(010)-oriented CsAsH2 surface (Cm, no. 8), 14.8 Å slab | WC (remark: doubtful: it includes the strain energy of another functional's geometry) | surface energy σ 0.14 J/m^2
(100)-oriented gadolinium(III) telluride surface (Pnma, no. 62), 17.9 Å slab | PBEsol | surface energy σ 0.56 J/m^2
(001)-oriented Pt4Ag surface (C2/m, no. 12), 12.0 Å slab | r2SCAN | surface energy σ 2.07 J/m^2
(10-10)-oriented SrPtZn surface (P-62m, no. 189), 18.8 Å slab | LDA (remark: doubtful: it includes the strain energy of another functional's geometry) | surface energy σ 0.98 J/m^2
(10-10)-oriented GaAl2P3 surface (P31m, no. 157), 5.8 Å slab | r2SCAN | surface energy σ 0.93 J/m^2
Y2RuFe3 (P63/mmc), (10-10) surface, 13.1 Å film | r2SCAN (remark: doubtful) | surface energy σ 1.38 J/m^2
(010)-oriented In3Al2NP4 surface (Cm, no. 8), 7.8 Å slab | MACE-MPA-0+D3(BJ) (machine-learned potential) | surface energy σ 0.92 J/m^2
(001)-oriented Tl2CdGeS4 surface (I-42m, no. 121), 9.7 Å slab | SevenNet-l3i5 (machine-learned potential) | surface energy σ 0.55 J/m^2
(10-11)-oriented RaAs2O6 surface (P-31m, no. 162), 13.9 Å slab | BEEF-vdW (remark: doubtful: it includes the strain energy of another functional's geometry) | surface energy σ 0.47 J/m^2
Y2NiAs2 (P63/mmc), (11-20) surface, 6.1 Å film | PBEsol | surface energy σ 1.58 J/m^2
(110)-oriented Zr2FePd surface (P4/mmm, no. 123), 4.5 Å slab | PET-OMat-S (machine-learned potential) | surface energy σ 1.30 J/m^2
CoCu3Al6 (P3m1), (11-20) surface, 4.1 Å film | EAM (force field) | surface energy σ 1.15 J/m^2
(001)-oriented Mn2Fe surface (C2/c, no. 15), 9.8 Å slab | LDA (remark: doubtful: it includes the strain energy of another functional's geometry) | surface energy σ 3.32 J/m^2
(10-10)-oriented strontium zinc oxide surface (P3121, no. 152), 6.5 Å slab | r2SCAN | surface energy σ 1.05 J/m^2
(0001)-oriented magnesium orthovanadate surface (R-3m, no. 166), 13.7 Å slab | LDA+U (remark: doubtful: it includes the strain energy of another functional's geometry) | surface energy σ 1.86 J/m^2
NbMo4 (I4/m), (100) surface, 10.6 Å film | HSE06 (remark: doubtful: it includes the strain energy of another functional's geometry) | surface energy σ 3.46 J/m^2
ZrAl2Si (I4/mmm), (100) surface, 9.6 Å film | vdW-DF-C09 (remark: doubtful: it includes the strain energy of another functional's geometry) | surface energy σ 1.91 J/m^2
(10-11)-oriented Y2Pd6B surface (R-3m, no. 166), 9.7 Å slab | LDA | surface energy σ 1.49 J/m^2
(100)-oriented Ta2RuPt surface (I4/mmm, no. 139), 6.1 Å slab | MS0 (remark: doubtful: it includes the strain energy of another functional's geometry) | surface energy σ 3.04 J/m^2
(010)-oriented Ca5LaN4 surface (C2/m, no. 12), 7.2 Å slab | PET-OMat-S (machine-learned potential) | surface energy σ 0.65 J/m^2
(10-10)-oriented silver aluminium sulfide surface (R-3m, no. 166), 10.1 Å slab | PBEsol | surface energy σ 1.08 J/m^2
(101)-oriented Ti5PdSb2 surface (I4/mcm, no. 140), 11.5 Å slab | SevenNet-l3i5 (machine-learned potential) | surface energy σ 1.17 J/m^2
Y3CuAl3Si2 (P-62m), (10-10) surface, 17.8 Å film | PET-OMAD-S (machine-learned potential) | surface energy σ 1.28 J/m^2
CoAu2CuSn4 (P3m1), (11-20) surface, 4.1 Å film | HSE06 (remark: doubtful: it includes the strain energy of another functional's geometry) | surface energy σ 0.86 J/m^2